Si-doped polar orthorhombic (Pca2_1) Hf₀.₅Zr₀.₅O₂ with Si on 3.12% of the cation sites and uncompensated vacancies on 3.12% of the O sites, σ = 0, Zr₁₆Hf₁₅SiO₆₂ SQS (one configuration), homogeneous P reversal through Pbcm, O anions traversing the metal planes; r²SCAN (remark: the same calculation in r2SCAN+rVV10 missed its lab check; real films switch at far lower fields); homogeneous-switching coercive field from the path's steepest slope, forward 17.1 MV/cm; backward-switching intrinsic E_c, from the steepest gradient of the energy–polarization path 13.3 MV/cm
wurtzite ZnO with 25% Ca on the cation sublattice, biaxially strained (0%) (0001) film, single Zn₃₆Ca₁₂O₄₈ SQS, coherent polarization reversal through the layered hexagonal phase; r2SCAN+rVV10 (remark: this method missed its lab check; real films switch at far lower fields); homogeneous-switching coercive field from the path's steepest slope, forward 20.7 MV/cm; backward-switching intrinsic E_c, from the steepest gradient of the energy–polarization path 19.5 MV/cm